DFT-PBEsol run on HfTaCN (space group #160), v_N[0], supercell size: 28 atoms finished: density of states within about 0.4 eV of the Fermi level = 0.318 states/eV per atom
DFT (r2SCAN) run on Zr₂Hf₄C₅N (space group #5) finished: density of states within about 0.4 eV of the Fermi level = 0.140 states/eV per atom, energy of mixing from ZrHf2N3 and ZrHf2C3 in the Immm structure = -45.97 meV/atom
DFT-PBE run on TaNiAl₂ (space group #119) finished: density of states within about 0.4 eV of the Fermi level = 0.766 states/eV per atom
DFT (r2SCAN) run on Zr₂CSn MAX phase, Ge_Sn, Ge doping level: 25% finished: density of states within about 0.4 eV of the Fermi level = 0.358 states/eV per atom
AM05 run on L12 Ni3Pt (space group Pm-3m) finished: density of states within about 0.4 eV of the Fermi level = 1.464 states/eV per atom, spin polarisation near the Fermi level = -56.66 %, largest spin moment on one atom = 0.753 μB
DFT-PBEsol run on Ba₂Mg₄Pb₃Sb (space group #115) finished: density of states within about 0.4 eV of the Fermi level = 0.231 states/eV per atom
DFT-PBE run on Lu₂IrAgBi₂ (space group #160), Ru_Ir, 1 in every 4 substituted finished: density of states within about 0.4 eV of the Fermi level = 0.222 states/eV per atom
LDA (VWN) run on ZrTiNb (space group #187) finished: density of states within about 0.4 eV of the Fermi level = 1.459 states/eV per atom
DFT-PBE run on TiTaO4 (space group I41md), Pb substituting for Ti, 1 in 6 finished: density of states within about 0.4 eV of the Fermi level = 0.314 states/eV per atom, spin polarisation near the Fermi level = 62.09 %, net spin moment of the cell = 3.978 μB, largest spin moment on one atom = 0.557 μB
r²SCAN+rVV10 run on SnPt₂Se₆ (space group #164), Se_Sn[0], supercell size: 36 atoms finished: density of states within about 0.4 eV of the Fermi level = 0.158 states/eV per atom
DFT-PBEsol run on B20 AuBe, Be_Au[0], supercell size: 32 atoms (remark: doubtful: the average over energy may be far from the value at the Fermi level itself, and can even change the other way) finished: density of states within about 0.4 eV of the Fermi level = 0.172 states/eV per atom
PBE+D3(BJ) run on ordered Zr₀.₅Ti₀.₅Cl₃ (space group #162), Se_Cl, Se doping level: 5.56% (remark: doubtful) finished: density of states within about 0.4 eV of the Fermi level = 0.323 states/eV per atom, spin polarisation near the Fermi level = 26.05 %
DFT (LDA) run on InFeO3 (space group P63/mmc), neutral Fe vacancy, 30-atom cell finished: density of states within about 0.4 eV of the Fermi level = 0.463 states/eV per atom, spin polarisation near the Fermi level = -51.22 %, net spin moment of the cell = 12.77 μB, largest spin moment on one atom = 2.479 μB
DFT (r2SCAN) run on Th2GaH4 (space group I4/mcm), Sn substituting for Ga, 1 in 6 (remark: doubtful: the average over energy may be far from the value at the Fermi level itself, and can even change the other way) finished: density of states within about 0.4 eV of the Fermi level = 0.236 states/eV per atom
LAK run on SrNbRu₂Si₂ (space group #99) finished: density of states within about 0.4 eV of the Fermi level = 0.646 states/eV per atom
DFT (LDA) run on ordered Hf₀.₂₅Zr₀.₇₅NbN₂ (space group #187) finished: density of states within about 0.4 eV of the Fermi level = 0.379 states/eV per atom
rev-vdW-DF2 run on HfZrTi2Se8 (space group P3m1), P substituting for Se (site 5 of 8), 4.17% P finished: density of states within about 0.4 eV of the Fermi level = 0.276 states/eV per atom
DFT (r2SCAN) run on NbW₂Mo₃C₆ (space group #156) finished: density of states within about 0.4 eV of the Fermi level = 0.268 states/eV per atom
DFT-PBEsol run on Pt₃PdGeSi₃ (space group #6), v_Ge[0], supercell size: 32 atoms finished: density of states within about 0.4 eV of the Fermi level = 0.250 states/eV per atom
rev-vdW-DF2 run on Si2GeSn (space group P3m1), Ga substituting for Si (next to 3 Si and 1 Sn), 25% Ga finished: density of states within about 0.4 eV of the Fermi level = 0.222 states/eV per atom
DFT-PBE run on Ti₂HfCN₂ (space group #139), Ti_Hf[0], supercell size: 30 atoms finished: density of states within about 0.4 eV of the Fermi level = 0.344 states/eV per atom
DFT-PBEsol run on Mo₂CuAl₅ (space group #123), Al_Mo[0] (next to 12 Al), supercell size: 32 atoms finished: density of states within about 0.4 eV of the Fermi level = 0.302 states/eV per atom
DFT (r2SCAN) run on WC-type tungsten mononitride finished: density of states within about 0.4 eV of the Fermi level = 0.504 states/eV per atom
DFT-PBEsol run on TaWC (space group #156), v_Ta[0], supercell size: 27 atoms finished: density of states within about 0.4 eV of the Fermi level = 0.431 states/eV per atom
r²SCAN+D3(BJ) run on TiSnS₂Te₂ (space group #156), Sᵢ[0], supercell size: 24 atoms (remark: doubtful) finished: density of states within about 0.4 eV of the Fermi level = 0.441 states/eV per atom
r²SCAN+SOC run on AgCuIn4 (space group Cmme) finished: density of states within about 0.4 eV of the Fermi level = 0.325 states/eV per atom
DFT-PBE run on TaWSSe₃ (space group #156) (remark: doubtful) finished: density of states within about 0.4 eV of the Fermi level = 0.376 states/eV per atom
DFT-PBE run on ZrTiH2 (space group P-4m2), neutral Zr vacancy, 32-atom cell finished: density of states within about 0.4 eV of the Fermi level = 0.663 states/eV per atom
DFT (LDA) run on ordered Mg₀.₅Cd₀.₅ (space group #156) finished: density of states within about 0.4 eV of the Fermi level = 0.376 states/eV per atom
DFT (LDA) run on Ti3Pb (space group P63/mmc), Mg substituting for Pb, under +1.2% of biaxial strain in the (0001) plane, 16.7% Mg finished: density of states within about 0.4 eV of the Fermi level = 1.255 states/eV per atom
MS2 run on Si2CGe (space group P3m1) finished: density of states within about 0.4 eV of the Fermi level = 0.138 states/eV per atom
DFT (LDA) run on ordered HfS₀.₅SeTe₀.₅ (space group #156), Sb_Te, 1 in every 4 substituted finished: density of states within about 0.4 eV of the Fermi level = 0.503 states/eV per atom